Task: estimate the ωB97M-V//ωB97X-D3(BJ) result for cleavage of free GeCl3(NiPr2)⁺ into GeCl2(NiPr2) and Cl with the charge retained on the Cl fragment (remark: not checked against measurements).
Answer: dissociation energy D_0 8.69 eV

Q: What does r2SCAN give for Ge on Ti's site in amorphous Ti42C17N41 (mean over sites) (remark: not checked against measurements; a learned potential made the glass; some hops end in hardly any well; some hops differ from the host atom's; sites were chosen for an easy hop of the host's atom)?
A: The vacancy-mechanism activation energy referenced to Ti self-diffusion, ΔE_m − E_b with E_b positive for attraction is -1.05 eV.

Task: estimate the r2SCAN+rVV10 result for a free-standing (111) slab of polar orthorhombic (Pca21) ZrO2 with 3 cation layers (polar axis c, with 1 × (F⁻ added on the positive face and O replaced by F on the negative face) per 46 Å² cell) (remark: not checked against measurements).
Answer: mean bond length of oxygen with 4 cation neighbours on the positively polarised face 2.20 Å and mean Bader charge of 4-coordinate oxygen at the positively polarised face -1.35 e

Task: estimate the r2SCAN + T-matrix and Boltzmann transport result for a substitutional Bi dopant in cubic diamond (C) (charge +1, no free-carrier scattering) (remark: this method missed its lab check on dopants that give free carriers; rough, as it's largely extrapolated to long waves).
Answer: phonon thermal conductivity at room temperature and a defect density of 1 × 10²¹ cm⁻³ 77.2 W m-1 K-1

Task: estimate the a mean-field microkinetic model on r2SCAN+rVV10//rev-vdW-DF2 (worse than guessing on published processes) result for thermal ALD of CoAl on Al/Co-terminated CoAl(110) from CoCp2, then Al(CH3)3, then H2 (doses: 10 Pa for 2 s then 100 Pa for 10 s then 100 Pa for 10 s, with 5 s purges) (remark: this model missed its lab check; the model has no sink for the precursor's carbon, so any that stays limits growth; the slab's lower magnetic state isn't used; no growth of CoAl; that may be false, as this functional puts deposition too far uphill; not yet steady).
Answer: net growth per cycle of aluminum at a deposition temperature of 200 °C 0.00 atoms/nm² and net growth per cycle of cobalt at a deposition temperature of 200 °C 0.00 atoms/nm²

Q: What does PBEsol ΔSCF on r2SCAN geometries give for Sb at the Si position in α-quartz SiO2 [P3_221] (charge -1, atom: O with 1 Si at 1.58 Å and 1 Sb at 2.08 Å, 2.1 Å from the defect) (remark: such values missed their lab check)?
A: The O 1s XPS chemical shift relative to the defect-free host is -3.06 eV.

Task: estimate the HSE06 on r2SCAN geometries result for a single interstitial Ru atom in a-Y2Si2O7 (charge 0, mean over cells) (remark: not checked against measurements; a learned potential made the glass; a saddle is unconfirmed).
Answer: energy barrier to migrate 10 Å from the most stable site 2.66 eV

Task: estimate the scalar-relativistic LDA result for an isolated Ga⁰–Zr⁰ atom pair (lowest electronic state found, relative to the separate atoms) (remark: not checked against measurements).
Answer: pair potential V(r) at r = 1.3 Å 37.14 eV, pair potential V(r) at r = 1.4 Å 23.90 eV, pair potential V(r) at r = 1.5 Å 15.00 eV, pair potential V(r) at r = 1.6 Å 9.004 eV, pair potential V(r) at r = 1.8 Å 2.324 eV and pair potential V(r) at r = 2 Å -0.565 eV

Task: estimate the r2SCAN-D4/SMD//B3LYP-D4 result for the aqueous cleavage of the Si-O bond of Si-OH at a corner of the cube Si8O12, whose other corners bear H (a cluster model of SiO2) by HF2⁻ (3 further explicit waters, etchant at 1 mol/L, associative path) (remark: this method missed its lab check).
Answer: Gibbs energy change ΔG for forming the prereaction complex from the separated reactants at 25 °C 13.2 kJ mol⁻¹, free energy of the adduct intermediate relative to the isolated reactants at 25 °C 2.7 kJ mol⁻¹, Gibbs energy of the Si–O cleavage transition state (TS2) at 25 °C measured from the reactants at infinite separation 52.9 kJ mol⁻¹ and Gibbs free energy of the product complex relative to the separated reactants at 25 °C -27.3 kJ mol⁻¹

Task: estimate the DD-r2SCAN result for interstitial F in InGaZnO4 [P2/m] (with its cations ordered, net spin 1 μB at charge 0 and 0 μB at charge -1).
Answer: generalised configuration coordinate offset ΔQ between the 0 and -1 charge states 5.07 amu^½ Å and maximum atomic displacement between charge states 0 and -1 0.61 Å

Task: estimate the r2SCAN molecular dynamics result for one impact of a neutral 50 eV Ar atom on initially bare Cu(111), after adding 9.1 Cl per nm² (incident along the normal, aimed at a point 0.1 Å from the middle of the widest gap between the top atoms, on a line that passes 0.09 Å from Cu 0.5 Å below the top and 1.39 Å from Cu 2.5 Å below the top, slab at 0 K, depths below the host's highest atom, negative above it) (remark: the pseudopotentials make the closest collision's repulsion too high; one trajectory, not a mean).
Answer: kinetic energy carried by the projectile 0.8 fs into the trajectory 50.06 eV, kinetic energy carried by the projectile 5 fs into the trajectory 50.02 eV, kinetic energy carried by the projectile 9.2 fs into the trajectory 49.81 eV, kinetic energy carried by the projectile 13.4 fs into the trajectory 48.78 eV, kinetic energy carried by the projectile 17.8 fs into the trajectory 35.40 eV and kinetic energy carried by the projectile 20.9 fs into the trajectory 5.26 eV

Q: What does r2SCAN-D4//ωB97X-D3(BJ) give for the gas-phase ion-pair formation e⁻ + RhCp(CO)(PF3) → Rh(CO)(PF3)⁺ + Cp⁻ + e⁻ (remark: not checked against measurements)?
A: The 0 K thermochemical threshold energy is 9.77 eV.

Q: What does LC-ωPBE-D3(BJ)/SMD//B3LYP-D4 give for the Si–Si cleavage step involving two HF molecules in aqueous silicon etching (cluster model SiH2(SiH3)-SiH3) (3 further explicit waters, etchant at 1 mol/L, its parts already together, direct path with no adduct) (remark: this method missed its lab check)?
A: The Gibbs energy of activation at 25 °C taken as the largest increase from the reactants or any preceding minimum is 135.2 kJ mol⁻¹ and the common logarithm of the transition-state theory (TST) rate per bond per second with 1 molar pre-associated etchant at 25 °C is -10.9.

Q: What does binary-encounter-Bethe (BEB) theory on Hartree-Fock orbitals with an ωB97M-V threshold give for gaseous Ni(dmamp) (name: (1-dimethylamino-2-methyl-2-propoxo)nickel) (remark: not checked against measurements; Hartree-Fock's electronic state may differ from DFT's)?
A: The total electron ionization cross section at 8 eV is 0.368 Å², the total electron ionization cross section at 10 eV is 0.841 Å², the total electron ionization cross section at 12 eV is 1.45 Å², the total electron ionization cross section at 15 eV is 2.88 Å², the total electron ionization cross section at 20 eV is 6.72 Å² and the total electron ionization cross section at 30 eV is 13.0 Å².

Task: estimate the r2SCAN with HSE06 band edges result for I at the Ge position in zincblende Ge0.5Si0.5 [F-43m].
Answer: (+1/+2) defect level above the top of the valence band 0.33 eV and (+1/+2) defect level below the bottom of the conduction band 0.76 eV

Q: What does transition-state theory on RPBE//r2SCAN+rVV10 give for the ligand transfer O* + SOCl2 → O-SOCl* + Cl*, which hands Cl to a top Ti atom (originally bonded to 5 O) on unmodified anatase TiO2(101) (1.55 nm² cell) (remark: not checked against measurements)?
A: The log10(rate/s⁻¹) per free site, from the gas at 1 Torr and 150 °C is -11.9, the log10(rate/s⁻¹) per free site, from the gas at 1 Torr and 250 °C is -9.6 and the log10(rate/s⁻¹) per free site, from the gas at 1 Torr and 350 °C is -7.9.